First-principles data

With rev-vdW-DF2, we obtain for triclinic Ga$_4$AlAs$_2$N$_3$ (P1) (remark: doubtful: it includes the strain energy of another functional's geometry) an energy of mixing from Ga4AlN5 and Ga4AlAs5 in the I-4 structure of 194.2 meV/atom.